## MgSn₅O₆ in Cm, #8, two-dimensional crystal, number of layers: 1
PBE+D3(BJ) results
cleaving energy: 0.5 J/m^2

## tungsten sulfide selenide in C2/m, #12, two-dimensional crystal, number of layers: 1
MACE-MPA-0+D3(BJ) (machine-learned potential) results
cleaving energy: 0.5 J/m^2

## vanadium(IV) sulfide in P-3m1, #164, two-dimensional crystal, number of layers: 3
PBE+D3(BJ) results
cleaving energy: 0.6 J/m^2

## tungsten disulphide in P6₃/mmc, #194, two-dimensional crystal, number of layers: 5
PET-MAD-S 1.6+D3(BJ) (machine-learned potential) results
cleaving energy: 0.5 J/m^2